DFT results

interstitial O in loosely packed, low-density amorphous InGaZnO4 (5.24 g/cm³), at a site where it rests at charge 0 as a peroxide ion, with O bonded to Ga at 1.93 Å, In at 2.14 Å, and O bonded to In at 2.24 Å, Zn at 2.31 Å, In at 2.31 Å
functional: HSE06
remark: a learned potential made the glass; not checked against measurements, and a related check on crystals missed; the RPA puts such levels lower in energy; one site in one model
(0/2-) charge transition level below the CBM: 0.76 eV